DFT results

Compound  Symmetry  System  Method  Result
L12 ScPt3  -  -  WC  electronic density of states near the Fermi level (within about 0.2 eV) 0.668 states/eV per atom; Fermi-surface average of vF 3.950 10⁵ m/s
HfNbCN  P21/m  -  DFT-r2SCAN  volume per atom 11.5 Å3/atom
TiCoNiSi3  R3m  -2% biaxial strain parallel to (0001)  revTPSS  electronic density of states near the Fermi level (within about 0.2 eV) 0.418 states/eV per atom
MgAl  Imma  -  DFT-PBEsol  mass per unit volume 2.244 g/cc; mean NN distance 2.988 Å; a-axis length 6.008 Å; b-axis lattice constant 8.459 Å; unit-cell edge length c 5.976 Å